DFT results

HSE06 ΔSCF on r²SCAN+rVV10 geometries run on clean m-ZrO2(-111), surface Zr atom (bonded to 6 O and H; 1.4 Å below the adsorbate-free surface's top heavy atom; one of 3 alike) beside intact adsorbed Si2H6, adsorption density 0.75 nm⁻² (remark: its lab check passed, but had no case like this; at best metastable, as a reacted form is lower; less sure, as electrons probably drifted into a level that the hole pulls down; less sure for a transition metal in a compound) finished: ΔE_B(Zr 3d5/2) relative to the substrate line = -0.07 eV